| Crystal | Symmetry | System | Functional | ¹⁴N Fermi contact hyperfine constant [MHz] | Dipolar hyperfine coupling T of ¹⁴N (A∥ = A_iso + 2T) [MHz] | CQ(¹⁴N) [MHz] | Integrated spin magnetization in the atom's Voronoi volume [electrons] |
|---|---|---|---|---|---|---|---|
| wurtzite AlN | P63mc | S on N's site, charge 0, spin 1/2, about Cs symmetry, nucleus: N with 4 Al at 1.86 to 1.90 Å, 1.88 Å from the atom with the most spin, mean of 2 alike | DD-PBE0 on HSE06 geometries | 36.8 | 2.19 | -0.46 | 0.058 |